r2SCAN+rVV10 gives the etch step *WO2 + *Cl → WO2Cl(g) (the W is an adatom, and takes Cl from the terrace) on W(110) with 0.9 Cl/nm² on the terrace (1.13 nm² cell) a QTAIM charge of the reacting Cl atom in the transition state of -0.63 e.